Simulation summary

Calculations on the transition state of the gas-phase protolysis WHCp2I + HI → WCp2I2 + H2 (singlet PES) with ωB97X-D3(BJ) yield a r_H–H (bond being formed) of 0.77 Å and a Mayer bond order of the forming H-H bond of 0.80.
With ωB97X-D3(BJ), we obtain for the transition state for gas-phase oxidative addition of H2 to CoH(PF3)3 to give CoH3(PF3)3 (S = 0 pathway, step 2 of 2) an interatomic distance for the H–H bond that undergoes cleavage of 1.38 Å, a Mayer bond order of the hydrogen–hydrogen bond that breaks during the reaction of 0.21, a Co-H bond distance (bond that forms during the reaction) of 1.46 Å and a Mayer bond order for the cobalt–hydrogen bond established in the course of the reaction of 0.66.
With ωB97X-D3(BJ), we obtain for the transition state for conversion of GeH4 and (CH3)3CNH2 into GeH3NHC(CH3)3 and H2 by homogeneous vapor-phase protonolysis (singlet PES) a r_H–H (bond being formed) of 1.20 Å and a Mayer bond order of the forming H-H bond of 0.49.
Calculations on the gas-phase protolysis TaH2Cp2F + HF → TaHCp2F2 + H2 with ωB97X-D3(BJ) yield a bond length d_H-H (new bond in product 2) of 0.76 Å and a Mayer bond order (MBO) of the H–H bond formed in the second product of 1.00.
With ωB97X-D3(BJ), we obtain for the reactant complex of the gas-phase protolysis WH2Cp2 + CH3CH2OH → WH(CH3CH2O)Cp2 + H2 (singlet spin state) an internuclear distance R(H–H) of the bond created by the reaction of 1.91 Å and a H–H Mayer bond order (bond formed in the reaction) of 0.03.
Calculations on the reactant complex of the gas-phase protolysis MoH2(EtCp)2 + HCOOH → MoH(EtCp)2(HCOO) + H2 (singlet spin state) with ωB97X-D3(BJ) yield an internuclear distance R(H–H) of the bond created by the reaction of 1.73 Å and a H–H Mayer bond order (bond formed in the reaction) of 0.04.